DFT results

At the DFT (r2SCAN) level, orthorhombic Ta2TiCr3P3 in Amm2, #38 shows a transverse speed of sound in a polycrystal of 3.922 km/s and an elastic Debye temperature of 552.1 K.
According to rVV10, the (0001) facet of rhombohedral MgSnP in R-3m, #166 (9.1 Å film) (remark: doubtful: it includes the strain energy of another functional's geometry) has a surface energy of 0.39 J/m2.
At the hybrid DFT (HSE06) level, the (110) surface of MgSc2Ir in P4/mmm (13.2 Å film) shows a density of states within about 0.2 eV of the Fermi level of 0.479 states/eV per atom.
At the SOGGA level, the Au_Ni defect (site 3 of 3) in orthorhombic Co3Ni5 in Cmmm, #65 (1 in 20) (remark: doubtful: it includes the strain energy of another functional's geometry) shows a substitution energy of 0.76 eV.
According to hybrid DFT (HSE06), the (110) facet of tetragonal Mg2STe in I-42d, #122 (8.6 Å film) has an ionization potential of 6.39 eV.
According to DFT (PBEsol), the (101) surface of Zr4AlAs in P4/mcc (6.3 Å film) has a work function of 3.58 eV.
At the r²SCAN0 level, orthorhombic Ca3Mg5C16 in Fmmm, #69 shows a calculated band gap of 4.21 eV.
According to DFT (r2SCAN), tetragonal palladium(IV) fluoride in I41md, #109 has a calculated band gap of 1.20 eV.
At the SCAN level, pyrite cobalt disulphide (remark: doubtful: it includes the strain energy of another functional's geometry) shows a formation energy of -0.55 eV/atom. In experiments on it, the formation enthalpy is -33.5 kcal/mol (298 K).
According to HSE06+D3(BJ), a neutral Sn vacancy in ZrTaSn2Se8 in P2/m (36-atom cell, from the pure elements) (remark: doubtful: it includes the strain energy of another functional's geometry) has a formation energy of 3.25 eV.
At the DD-RSH-CAM level, the neutral V_P defect (site 3 of 4) in triclinic Al2PAs in P1, #1 (32-atom cell) shows a calculated widest gap near the Fermi level of 0.588 eV and a calculated gap between filled and empty levels of 0.000 eV.
At the optB88-vdW level, the (001) surface of TiSe2 in Fd-3m (12.6 Å film) shows a work function of 5.74 eV.